{"compound": "trigonal ordered HfS1.5Se0.5", "space_group": "P3m1", "method": "PBE+D3(BJ)", "GH [GPa]": 27.91, "E_Hill [GPa]": 67.62, "elastic stiffness c11 [GPa]": 138.8, "elastic stiffness c12 [GPa]": 26.29, "elastic stiffness c13 [GPa]": 8.64}
{"compound": "CuPt-ordered Ga2PAs", "space_group": "R3m", "system": "on the lattice of Al2PAs", "method": "GFN1-xTB (tight binding)", "GH [GPa]": 37.92, "E_Hill [GPa]": 100.0, "elastic stiffness c11 [GPa]": 151.0, "elastic stiffness c12 [GPa]": 67.27, "elastic stiffness c13 [GPa]": 58.59, "elastic stiffness c33 [GPa]": 158.0}